Calculated properties

- an O vacancy with added Cl near the interface of amorphous Al2O3 on amorphous SiO2, 1.2 Å into the amorphous Al2O3 from interface 1: DFT-r2SCAN (remark: one site in one model; a metastable level in HSE06; the glass itself may hold the carrier; includes a wider rearrangement of the stack; the same calculation in HSE06 missed its lab check) trap energy E_T − E_V for the +1/0 transition, with respect to the a-Al2O3 valence band 3.69 eV, trap energy E_T − E_V for the 0/-1 transition, with respect to the a-Al2O3 valence band 3.61 eV